Simulation summary

Formula & Symmetry & Case & Functional & Remark & Result \\
\hline
amorphous Si$_3$N$_4$ with 4.3 NH$_2$ and 4.3 NH per 100 Å² of surface & - & reaction [C4H10N]H* + HfCp(NMe2)3 → [C4H10N]Hf(C5H5)(NMe2)2* + HNMe2 (HfCp(NMe2)3 = (cyclopentadienyl)tris(dimethylamido)hafnium) at a full inhibitor layer of butylamine (bound by BuNH2 → C4H11N*; 1.7 per nm²), less one molecule per cell,, 1.16 nm² cell, gas at 10 Pa & transition-state theory on rev-vdW-DF2//r²SCAN+rVV10 & not checked against measurements; its edge-sharing tetrahedra may be unusually reactive; one patch of a glass that a learned potential made; the slab has a lower form; with estimated vibrations & Arrhenius activation energy of the reaction from the adsorbed state (250 °C) 0.64 eV; log10 of the rate constant of the reaction from the adsorbed state in s⁻¹ (250 °C) 5.6; log10 of the reaction probability per collision (250 °C) -4.7 \\
additional molybdenum atom in an amorphous SiBCN matrix containing 8% hydrogen & - & charge +1, Fermi level at mid-gap, mean over cells' lowest sites & r2SCAN meta-GGA & not checked against measurements; the glass is a bond-switching model; the guest binds to a flaw of the glass in some cells; the glass settled further in some cells & solution energy (against bulk Mo) 1.09 eV; solution energy (against a free Mo atom) -4.53 eV \\
amorphous In$_2$O$_3$ & - & O atom (bonded to 4 In; 3.71 Å from the defect) at interstitial H (charge -1; as a hydroxyl; nearest metals In at 2.6 Å, In at 2.7 Å, In at 3.0 Å, In at 3.2 Å and In at 3.2 Å) & r2SCAN meta-GGA & not checked against measurements; a learned potential made the glass; it may ionize in a larger cell; metals trap two of the electrons, and in HSE06 such forms are almost never as stable as charge +1; includes a lasting rearrangement of the glass; without the cell's charged background, about 0.2 eV higher per unit of positive charge; with the core hole its sign may differ & initial-state O 1s binding-energy shift (relative to its element's mean in the defect-free film) 0.19 eV; initial-state O 1s binding-energy shift (relative to the same atom without the defect) -0.06 eV \\
GaAs & F$\bar{4}$3m, #216 & in compression along [111], other stresses relaxed & r2SCAN meta-GGA & not checked against measurements; in r2SCAN an instability sets in before the peak & ideal compressive strength (first peak of the true stress) 25.0 GPa; engineering compressive strain at the peak stress 20 %; ratio of the ideal strength to the Young's modulus 0.179 \\